α-cristobalite SiO2(101) with 4.9 single silanols per nm², surface O atom (bonded to Si, and to Zr of the adsorbate; 0.3 Å below the adsorbate-free surface's top heavy atom) beside the adsorbed product of the step O-Zr(C5H5)(NMe2)2* + H → O-Zr(C5H5)(NMe2)* + HNMe2 (earlier: ZrCp(NMe2)3 binds at O-H and loses NMe2 as HNMe2), coverage 0.61 per nm² by r2SCAN+rVV10 (remark: the product may have lower forms) -> d(O–Si) 1.60 Å, O(surface)-Zr(adsorbate) bond distance 2.01 Å